Computed values

Q: What does PBEsol+D3(BJ) give for a sheet of La2GeI2 (R-3m, No. 166) (layer count 1)?
A: The E_f is -1.46 eV/atom.

Q: What does HSE give for intermetallic Pd6Al5 (Immm, No. 71) (remark: doubtful: it includes the strain energy of another functional's geometry)?
A: The E_f is -0.98 eV/atom.